Al₂Ca₃SrGe₂O₁₂ [Pm] was studied in r2SCAN+rVV10 (remark: the magnetic order is undecided), where its magnetic moment per atom equals 0.09 μB/atom.
Within r2SCAN meta-GGA, La₂SrC₆ [P2₁/c] is found to have a magnetic moment per atom of 0.00 μB/atom.
Within r2SCAN meta-GGA, AlTl₂Ge₃SiBO₁₂ [I4̄] is found to have a magnetic moment per atom of 0.00 μB/atom.
Within r2SCAN+rVV10, monoclinic caesium tetraiodocadmate [P2₁/m] is found to have a magnetic moment per atom of 0.00 μB/atom.
BeAgLiSiTe₄ [I4̄] was studied in r2SCAN+rVV10, where its magnetic moment per atom equals 0.00 μB/atom.
MgCs₂P₂O₆ [R3̄m] was studied in r2SCAN+rVV10, where its magnetic moment per atom equals 0.00 μB/atom.
Within r2SCAN meta-GGA, Ir₂NbB₂ [Cc] is found to have a magnetic moment per atom of 0.00 μB/atom.
Re₄Mo₃W [Pmm2] was studied in r2SCAN meta-GGA, where its magnetic moment per atom equals 0.00 μB/atom.
Within r2SCAN meta-GGA, NbTi₄N₄ [I4/m] is found to have a magnetic moment per atom of 0.00 μB/atom.
Within DFT (PBEsol), Sc₉CO₈ [I4/mmm] is found to have a magnetic moment per atom of 0.00 μB/atom.
Within r2SCAN meta-GGA, SnMnMg [Pnma] is found to have a magnetic moment per atom of 0.00 μB/atom.
MgBiEr₃Se₃ [Pm3̄m] was studied in r2SCAN+rVV10 (remark: 4f moments left out), where its magnetic moment per atom equals 0.00 μB/atom.